Computed values

| Compound | Symmetry | System | Theory | Remark | Result |
|---|---|---|---|---|---|
| NV⁻ center in 3C-SiC with 2.4% ¹³C and 3.5% ²⁹Si under (+1, +1, 0)% strain | - | - | VASP (PBE) and PyCCE | - | C-13 Fermi contact constant AFC at C1 38.2 MHz; nuclear spin memories per defect 0.597; T2* (Ramsey) 1.96 µs |
| CsRb₂BN₂ | P6₃/mmc, No. 194 | - | r2SCAN+rVV10 | - | calculated density 3.81 g cm⁻³; energy relative to competing phases 10 meV per atom; energy of cohesion 3.61 eV atom⁻¹ |
| Ga₂SnO₄Cl₂ | C2/m, No. 12 | - | r2SCAN+rVV10 | - | average electron effective mass 0.38 mₑ |
| PtCu | Pm-3m, No. 221 | - | DFT (r2SCAN) | - | net magnetic moment μ 0.00 Bohr magnetons per atom |
| niobium-doped MoSe₂ with a dopant concentration of 10^20.7 cm⁻³, grown at 700 °C and anion share 0.6 | - | - | VASP (PBEsol with hybrid band edges) | in holes, at the solubility limit | log₁₀ of the upper limit on doping in cm⁻³ 19.90 |
| ZrAu₅Al₂ (110) | P4/mmm, No. 123 | - | DFT (r2SCAN) | - | surface energy 0.90 J/m^2 |
| Nb₃GeN | Cmcm, No. 63 | - | DFT (r2SCAN) | - | ΔHf -0.83 eV atom⁻¹ |
| Mg2PtTe | R-3m | (10-14) surface | r2SCAN+rVV10 | perhaps lowered by a distortion | surface energy 0.23 J/m^2 |
| CsY₂Te₃ | P6₃/mmc, No. 194 | - | DFT (PBE) | - | calculated density 5.27 g cm⁻³; energy of cohesion 4.10 eV atom⁻¹; electronic density of states at the Fermi level N(EF) 0.51 per eV per atom |
| KRh₂Sb₂ (001) | I4/mmm, No. 139 | - | r2SCAN+rVV10 | - | work function 1.44 eV |
| BeB2C2 | Pmmn | - | r2SCAN+rVV10 | - | ΔHf -0.15 eV atom⁻¹ |
| RbCu2Si | R-3m | (0001) surface | r2SCAN+rVV10 | - | work function 1.78 eV |